Simulation summary

At the r²SCAN+rVV10 level, aniline adsorbed on hydroxylated monoclinic HfO2(-111), with 2.3 terminal OH, 2.3 bridging OH and 2.3 H2O per nm² (molecular adsorbate, areal density 0.76 nm⁻²) (remark: not checked against measurements) shows an adsorption energy, defined as E(adsorbate/surface) − E(surface) − E(free adsorbate) of -1.34 eV.

At the r²SCAN ΔSCF on r²SCAN+rVV10 geometries level, an O atom (in CHCl3MoO2; bonded to C and Mo; accepting an H bond from O; one of 2 alike) of the adsorbed product of the step O-MoCl4* + HCOOH → O-MoCl3(O2CH)* + HCl (earlier: MoCl5 binds at O-H and loses Cl as HCl) on hydroxylated α-cristobalite SiO₂(101) (single silanols, 4.9 OH/nm²) (at a coverage of 0.61/nm²) (remark: not checked against measurements; the product may have lower forms) shows a ΔBE(O 1s) vs. O bonded to C in HCOOH(g) of -0.07 eV, an initial-state contribution to the O 1s core-level shift relative to O bonded to C in gas-phase HCOOH of 1.83 eV and a final-state term of ΔBE(O 1s) vs. gas-phase HCOOH (reference O bonded to C) of -1.90 eV.

According to rev-vdW-DF2, Te_S point defect in suspended monolayer 1T-ZrS₂ (remark: not checked against measurements) has an E_form of the neutral defect relative to elemental solid Te and α-S of 1.17 eV.

At the r²SCAN-D4//ωB97X-D3(BJ) level, the HfO⁺ + F + 2e⁻ channel in electron ionization of gaseous HfOF (remark: not checked against measurements) shows an Eth (thermochemical, 0 K) of 13.92 eV.

According to ωB97M-V//ωB97X-D3(BJ), the gas-phase dissociative ionization e⁻ + AsCl2(SMe) → AsCl(SMe) + Cl⁺ + 2 e⁻ (remark: not checked against measurements) has an Eth (thermochemical, 0 K) of 16.18 eV.

According to PW6B95-D3(BJ)//ωB97X-D3(BJ), the reaction of SiCl(CH₃)₃ with CH₃OH to form Si(CH₃)₃(OCH₃) and HCl in the gas phase has an enthalpy change of the reaction at 298 K of 7.8 kJ/mol.

At the rev-vdW-DF2 level, the reaction Ti(cyclo[CCHCHCHCH])(N(CH3)2)3* → Ti(N(CH3)2)3* + cyclo[CCHCHCHCH]* on Si-terminated C49-TiSi2(021) (axes a < c < b) shows a r(Ti···C) of the scissile bond in the transition structure of 3.10 Å, a ν_imag of the transition state (magnitude, slab frozen) of 90 cm⁻¹, a net QTAIM charge on the adsorbate in the transition state of -1.52 e and a ZPE difference between transition state and initial state of -0.13 eV.

At the DFT-r2SCAN level, antimony on the nitrogen site in AlN (defect charge of 0) (remark: such values missed their lab check, which had only other elements) shows an aluminum 2p initial-state chemical shift in binding energy, referenced to the perfect lattice and averaged over the 3 atoms in the lower-valued of 2 distinct sets lying 2.4 Å from the centre of the defect of -0.23 eV, an Al 2p BE shift vs. defect-free bulk in the initial-state approximation (single atom 2.4 Å from the defect centre, higher-valued of 2 environments at this distance) of 0.09 eV and an Al 2p initial-state CLS (binding-energy scale, perfect-crystal reference) of one atom at a distance of 3.1 Å from the defect centre of 0.43 eV.

At the DFT-HSE06 level, a Si atom (bonded to 3 O at 1.61 to 1.63 Å and 1 Si at 2.32 Å; 0.5 Å into the Si0.5Ge0.5 from the interface) in a stack of SiO2 on Si0.5Ge0.5(001) strained to Si (remark: one small model of the interface; the alloy is an ordered stand-in) shows a silicon partial atomic charge (IAO scheme, ground state) of 1.45 e.

At the PBE0-D3(BJ) level, the gas-phase reaction Ti(NEt2)(OMe)3 → Ti(NEt2)(OMe)2 + OMe (remark: not checked against measurements) shows a BDE at 298 K of 380.7 kJ/mol and a ΔS(298 K, 1 bar) for the reaction of 171 J/(mol K).

At the r²SCAN with semicore states level, a Ga atom (bonded to 4 O at 1.79 to 1.90 Å) in amorphous form of InGaZnO₄ (sample 4, generated by quenching, no defect introduced) (remark: such values missed their lab check; a learned potential made the glass) shows a ⁷¹Ga NMR quadrupolar coupling parameter C_Q of -26.6 MHz.

According to rev-vdW-DF2, NH2 adsorbed on Co/Si-terminated CoSi(100) has a nearest surface Si distance from adsorbate N of 1.82 Å, a nearest surface Co distance from adsorbate N of 2.06 Å and a N–H bond distance in the adsorbate of 1.02 Å.

According to harmonic transition-state theory on RPBE//rev-vdW-DF2, the elementary step Al(CH₃CH(CH₂)CH₃)3Cl* + Rh(CO)₂* → Al(CH₃CH(CH₂)CH₃)2Cl* + Rh(CH₃CH(CH₂)CH₃)(CO)₂* on the mixed Al/Rh termination of RhAl(110) has a log10 k_fwd (s⁻¹ per site, unit coverages) at 200 °C of 5.8, a log10 k_fwd (s⁻¹ per site, unit coverages) at 300 °C of 7.0 and a log10 k_fwd (s⁻¹ per site, unit coverages) at 400 °C of 7.8.

According to HSE06 on r²SCAN geometries, an O atom (of a hydroxyl; neighbours Zn at 1.94 Å (which has 4 O), Zn at 1.98 Å (4 O), Zn at 2.16 Å (4 O); H at 0.998 Å; 1.0 Å from the defect) at interstitial H (charge +1; as a hydroxyl; nearest metals Zn at 2.2 Å, Zn at 2.4 Å, Ga at 2.4 Å, Zn at 2.5 Å and Zn at 2.5 Å) in amorphous In-Ga-Zn oxide (In:Ga:Zn = 1:3:2) (remark: such values missed their lab check; a learned potential made the glass; the sign means little, as η is near 1) has a ¹⁷O C_Q of -3.86 MHz and an EFG tensor asymmetry of 0.94.

At the r²SCAN + T-matrix and Boltzmann transport level, Gd on Al's site in α-Al2O3 (R-3c) (neutral, 1e20 defects/cm³, 300 K, relaxation-time approximation) (remark: this method missed its lab check; may not be converged in the phonon mesh) shows a frequency up to which the spectral thermal conductivity integrates to 50% of κ_lat of 5.4 THz and a phonon mean free path (MFP) at which cumulative κ reaches 50% of the total of 29 nm.

At the RPBE//r²SCAN+rVV10 level, the reaction N(surface) + 3/2 F2(g) → 3 F(surface) + 1/2 N2(g) on restructured clean β-Si₃N₄(0001) after N-to-F exchange of 1.3 N nm⁻² at 3 F per N removed (surface unit cell of 1.50 nm²) (remark: not checked against measurements; a rebuilt layer, which a real surface needn't reach; its edge-sharing tetrahedra may be unusually reactive) shows an average ΔE of reaction over the coverage range from zero to the present coverage of -15.00 eV.

At the harmonic transition-state theory on rev-vdW-DF2 level, the breakup of surface-bound Ru(PF₃) into surface-bound Ru and PF₃ fragments on (0001)-oriented ruthenium predosed with phosphorus to a surface density of 5.9 atoms/nm² (1.02 nm² surface supercell) (remark: this method missed its lab check on clean surfaces' barriers; the surface itself rearranges; an adsorbed state may be short-lived; the barrier may be too low, as DFT didn't follow the whole path) shows a log₁₀(k_−1/s⁻¹), reverse step, per site with θ = 1 for each reacting adsorbate, T = 300 °C of 4.0.

According to ωB97M-V//ωB97X-D3(BJ), the gas-phase dissociative electron attachment e⁻ + RhCp(CO)(PMe3) → RhCp(CO)⁻ + PMe3 (remark: not checked against measurements) has an Eth (thermochemical, 0 K) of 1.02 eV.

According to HISS, threefold-coordinated Si atom bonded to two Si and one O, close to the interface of HfO₂/SiO₂ on Si(001) (0.5 Å into the Si from interface 4, the lower (001) face of Si against SiO2, total charge 0, reaction: Si-H + NH3 → Si-NH2 + H2) (remark: one path at one site in one model; the molecule starts bonded to another atom; not checked against measurements) has a forward barrier height of 2.88 eV.

At the rev-vdW-DF2//r²SCAN+rVV10 level, initially unpassivated iridium (111) surface with iodine adsorbed to an areal density of 7.9 atoms/nm² (surface unit cell of 0.76 nm²) (remark: r2SCAN+rVV10 missed its lab check on level shifts) shows a surface work function of 4.57 eV and a modification-induced work function change, ΔΦ of -1.20 eV.

According to r²SCAN+rVV10//rev-vdW-DF2, *SiF₃CH₃ → *SiF₂CH₃ + *F on TaSi₂(101̄2) (Si-terminated) (remark: the same calculation in rev-vdW-DF2 missed its lab check) has an activation energy from the adsorbed reactant of 0.86 eV and a transition-state energy referenced to the vapor-phase reactant of 0.52 eV.

According to r²SCAN molecular dynamics, the recoil ejection of SiCl from the surface of H-terminated Si(111) (initially one H per surface Si) with 2.6 H atoms per nm² replaced by Cl (recoil: 9.603 eV to whole SiCl, direction: outward normal, Si-Si bonds to surface: 3, depth of group's Si below highest atom: 2.08 Å, cell: 1.15 nm², temperature: 0 K, one trajectory) has a normal kinetic energy of SiCl at 124.17 fs of 0.83 eV.

According to ωB97M-V//ωB97X-D3(BJ), gaseous TiCl3(NMe2) (name: trichloro(dimethylamido)titanium) has a N 2p contribution to the hole orbital after ionisation without geometry relaxation of 57 %, a H 1s contribution to the hole orbital after ionisation without geometry relaxation of 14 %, a Cl 3p contribution to the hole orbital after ionisation without geometry relaxation of 12 %, a Ti 3d contribution to the hole orbital after ionisation without geometry relaxation of 12 %, a C 2p contribution to the hole orbital after ionisation without geometry relaxation of 4 % and a r_rms of the orbital vacated on vertical ionisation of 1.8 Å.

According to PBE0-D3(BJ) on r²SCAN+rVV10 geometries, one HF molecule in borophosphosilicate glass with three B and two P to 14 Si (modelled as Si28B6P4O75) (at one cell's bottleneck, in a ring of 5 Si, 1 B, 1 P and 7 O atoms, centred 2.23 Å from the nearest atom of the undisturbed glass, closest contact H to O 1.66 Å) (remark: not checked against measurements; the glass is a bond-switching model; for the intact gas, which may also react with the glass) has a permeation energy barrier ΔE_perm (top of the easiest pathway through the glass, with the free gas as zero) of 0.01 eV and an activation energy for diffusion, from the most stable site to the top of the easiest path through the glass of 0.65 eV.